HfO2/Si(001) stack, Hf atom (bonded to 5 O at 1.96 to 2.17 Å and 1 Si at 3.08 Å; 1.9 Å from the defect's centre; 2.1 Å into the amorphous HfO2 from the interface) at an O vacancy (charge 0; 1.0 Å into the amorphous HfO2 from the interface) in a stack / DFT-HSE06 (remark: one small model of the interface) / ground-state IAO charge of Hf 1.46 e
monoclinic HfO2(001) film on an amorphous SiO2 substrate, Hf atom (bonded to 8 O at 2.05 to 2.60 Å; 3.3 Å from the defect's centre; 1.4 Å into the monoclinic HfO2 from the interface) at an O vacancy with added N (charge +2; spin moment 1 μB; 0.3 Å into the amorphous SiO2 from the interface) in a stack / DFT-HSE06 (remark: one small model of the interface; includes a wider rearrangement of the stack; atoms move off their sites) / ground-state IAO charge of Hf 1.59 e